Computed values

CdO (Fm-3m)
functional: r2SCAN+rVV10
magnetic moment: 0.00 Bohr magnetons per atom

Cu2ZrGeS4 (No. 6)
functional: r2SCAN
magnetic moment: 0.00 Bohr magnetons per atom

zircon-type CaCrO$_{4}$
functional: r2SCAN+rVV10
magnetic moment: 0.00 Bohr magnetons per atom

half-Heusler MnNiSb
functional: r2SCAN
magnetic moment: 1.35 Bohr magnetons per atom
measured: saturation moment per atom = 1.33 μB (C1_b half-Heusler)

TlHfSe$_{2}$ (P-3m1)
functional: r2SCAN+rVV10
magnetic moment: 0.00 Bohr magnetons per atom

WTc$_{2}$Ga (Fm-3m)
functional: r2SCAN+rVV10
magnetic moment: 0.00 Bohr magnetons per atom

Ac2ZnTiO6 (Fm-3m)
functional: r2SCAN
magnetic moment: 0.00 Bohr magnetons per atom

Li$_{2}$MgGeSe$_{4}$ (Pmn2$_{1}$)
functional: r2SCAN+rVV10
magnetic moment: 0.00 Bohr magnetons per atom

Ba$_{2}$ThO$_{4}$ (Pbam)
functional: r2SCAN
magnetic moment: 0.00 Bohr magnetons per atom

β-LiGaO$_{2}$
functional: r2SCAN+rVV10
magnetic moment: 0.00 Bohr magnetons per atom

CsCl-type ZrRu
functional: r2SCAN+rVV10
magnetic moment: 0.00 Bohr magnetons per atom

Ruddlesden-Popper Eu$_{2}$TiO$_{4}$
functional: r2SCAN
magnetic moment: 1.99 Bohr magnetons per atom

BaNi2Zn (R-3m)
functional: r2SCAN
magnetic moment: 0.00 Bohr magnetons per atom

Ni$_{2}$Ga$_{2}$Ge (P-3m1)
functional: r2SCAN
magnetic moment: 0.00 Bohr magnetons per atom

zircon-type DyVO$_{4}$
functional: PBEsol
remark: 4f moments left out
magnetic moment: 0.00 Bohr magnetons per atom

Na$_{3}$TaBr$_{2}$F$_{6}$ (P-1)
functional: r2SCAN+rVV10
magnetic moment: 0.00 Bohr magnetons per atom

MgPd$_{2}$Sn (Fm-3m)
functional: r2SCAN
magnetic moment: 0.00 Bohr magnetons per atom

Cr$_{2}$N (P-31m)
functional: r2SCAN
magnetic moment: 0.00 Bohr magnetons per atom

Th$_{2}$Ni$_{2}$B$_{3}$C$_{2}$ (Cmcm)
functional: r2SCAN
magnetic moment: 0.00 Bohr magnetons per atom

CaCo2Al4Si3 (P-3m1)
functional: r2SCAN
magnetic moment: 0.00 Bohr magnetons per atom

V$_{2}$MoO$_{8}$ (Pmn2$_{1}$)
functional: r2SCAN+rVV10
magnetic moment: 0.00 Bohr magnetons per atom

PbFCl-type GdOCl
functional: r2SCAN
magnetic moment: 0.00 Bohr magnetons per atom

LaInO$_{2}$ (R-3m)
functional: r2SCAN
magnetic moment: 0.00 Bohr magnetons per atom

CaSn$_{2}$F$_{6}$ (P3)
functional: r2SCAN+rVV10
magnetic moment: 0.00 Bohr magnetons per atom